Simulation summary

| compound | symmetry | case | theory | remark | result | lab value |
|---|---|---|---|---|---|---|
| GeSi5N8 | R-3m | at 9 GPa | GFN1-xTB (tight binding) | - | computed smallest direct gap 2.505 eV | - |
| A-type Y2O3 | P-3m1, No. 164 | - | HSE06@PBE | - | computed Eg 5.90 eV | Y2O3 (cubic, Ia-3): band gap 5.6 eV |
| CdZnO2 | Cm | - | GGA-PBEsol | - | ΔEf -1.21 eV/atom | - |
| CeNiSn | Pnma | started as Pnma | PET-OMat-S (machine-learned potential) | - | structural energy difference relative to the P63/mmc form -59.79 meV atom⁻¹ | - |
| monoclinic Ir3Ni3Cd8 | C2/m, No. 12 | (010)-plane biaxial strain: +2.4%, cell clamped out of plane | SevenNet-0 (machine-learned potential) | - | strain energy per atom 11.67 meV atom⁻¹; mean in-plane normal stress in the tension-positive convention 4.080 GPa | - |
| Y2S2Te | I41md | - | GGA-PBE | - | volume per atom 39.3 Å3/atom | - |
| Ta2MoGeSi5 | Cm | - | PET-OMat-S (machine-learned potential) | - | wavenumber of the lowest-lying optical phonon at the Brillouin zone centre (negative if imaginary) 113.3 cm-1 | - |
| cubic Sr2ScReO6 | Fm-3m, No. 225 | (001)-plane biaxial strain: +2.25%, cell clamped out of plane | r²SCAN | doubtful | spin polarization near the Fermi level 99.80 %; maximum atom-resolved spin moment 1.567 μ_B | - |
| TlSbO3 | R-3 | on the lattice of BiSbO3 | GGA-PBEsol | - | computed Eg 0.61 eV | - |
| BaSrIrO4 | I4mm | - | GGA-PBEsol | - | ΔEf -2.03 eV/atom | - |
| InSb | - | - | HSE06 | - | computed smallest direct gap 0.276 eV | band gap 0.17 eV (zincblende, 300 K) |
| rhombohedral Ge3Si3N8 | R3, No. 146 | uniaxial strain ∥ [0001]: +1.5%, transverse dimensions constant | GGA-PBEsol | - | average nearest-neighbor distance 1.772 angstrom; shortest center-to-vertex distance in the Si coordination polyhedron 1.743 angstrom; distance from silicon to the furthest atom in its first coordination sphere 1.790 angstrom | - |
| monoclinic Ba3SrO2I4 | Cm, No. 8 | uniaxial strain ∥ [010]: -3.6%, transverse dimensions constant | GGA-PBE | - | computed Eg 3.05 eV | - |
| trigonal Cd2SSe | P3m1, No. 156 | (0001)-plane biaxial strain: +2.25%, cell clamped out of plane | SevenNet-l3i5 (machine-learned potential) | without LO-TO splitting | highest-frequency Γ mode without LO–TO splitting 230 cm-1 | - |
| tetragonal GaSb | P4/mmm, No. 123 | - | GGA-PBEsol | - | cell parameter a 3.225 angstrom; lattice constant c 4.433 angstrom; density 6.896 g/cm³; average nearest-neighbor distance 3.180 angstrom; shortest center-to-vertex distance in the Ga coordination polyhedron 3.180 angstrom; distance from gallium to the furthest atom in its first coordination sphere 3.225 angstrom | GaSb (zincblende, F-43m): density 5.62 g/cm³ |
| MoSeTe | P-6m2 | -3% biaxial strain in the (0001) plane | rVV10 | - | wavenumber of the lowest-lying optical phonon at the Brillouin zone centre (negative if imaginary) 23.98 cm-1 | - |